Si₈CGe₇ (#38), antimony on the germanium site (Sb_Ge) (site 2 of 4), 14.3% Sb
functional: GFN1-xTB (tight binding)
density of states within about 0.4 eV of the Fermi level: 0.157 states/eV per atom

diamond-cubic Ge (Fd-3m), As substituting for Ge, 1 in 32
functional: DFT-LDA
density of states within about 0.4 eV of the Fermi level: 0.188 states/eV per atom

Hf₅ZrN₆ (#10)
functional: GGA-PBE
density of states within about 0.4 eV of the Fermi level: 0.300 states/eV per atom

SrMgCuSb₂ (#156)
functional: GGA-PBE
density of states within about 0.4 eV of the Fermi level: 0.425 states/eV per atom

L12 Cu3Au (Pm-3m)
functional: GGA-PBE
density of states within about 0.4 eV of the Fermi level: 0.298 states/eV per atom

ordered Hf₀.₅Ti₀.₅C (#123), tungsten on the titanium site (W_Ti), 1 in 8
functional: GGA-PBEsol
density of states within about 0.4 eV of the Fermi level: 0.204 states/eV per atom

Si₂CGe (#25), neutral silicon vacancy defect (Vac_Si) (next to 2 C), 32-atom cell
functional: rev-vdW-DF2
density of states within about 0.4 eV of the Fermi level: 0.197 states/eV per atom

Ti₂Rh₃Co₃ (#115), nickel on the cobalt site (Ni_Co) (next to 4 Co, 4 Rh and 4 Ti), 8.33% Ni
functional: GGA-PBE
density of states within about 0.4 eV of the Fermi level: 1.162 states/eV per atom
spin polarisation near the Fermi level: -17.13 %
net spin moment of the cell: 6.429 μB
largest spin moment on one atom: 0.817 μB

TiMoS₄ (#187)
functional: r2SCAN+rVV10
remark: doubtful
density of states within about 0.4 eV of the Fermi level: 0.177 states/eV per atom

ordered InP₀.₅Sb₀.₅ (#156), silicon on the antimony site (Si_Sb), under +0.5% of biaxial strain in the (0001) plane, 1 in 9
functional: DFT-LDA
density of states within about 0.4 eV of the Fermi level: 0.113 states/eV per atom

Ti₃Se₂Te₄ (#156), chlorine on the selenium site (Cl_Se) (site 1 of 2), 1 in 8
functional: PBE+D3(BJ)
density of states within about 0.4 eV of the Fermi level: 0.502 states/eV per atom

Sr₇Mg (#187)
functional: GGA-PBE
remark: doubtful
density of states within about 0.4 eV of the Fermi level: 1.256 states/eV per atom

CrMoCN (P-6m2), neutral C-on-N antisite, 32-atom cell
functional: GGA-PBEsol
density of states within about 0.4 eV of the Fermi level: 0.367 states/eV per atom

HfZrCN (#123), neutral zirconium vacancy defect (Vac_Zr), 32-atom cell
functional: GGA-PBEsol
density of states within about 0.4 eV of the Fermi level: 0.232 states/eV per atom

TaWMoP₃ (#156)
functional: WC
density of states within about 0.4 eV of the Fermi level: 0.413 states/eV per atom

Co₃Pt₂Al (#10), zinc on the platinum site (Zn_Pt) (site 1 of 3), 25% Zn
functional: LAK
density of states within about 0.4 eV of the Fermi level: 0.503 states/eV per atom
spin polarisation near the Fermi level: -44.08 %
net spin moment of the cell: 12 μB
largest spin moment on one atom: 2.097 μB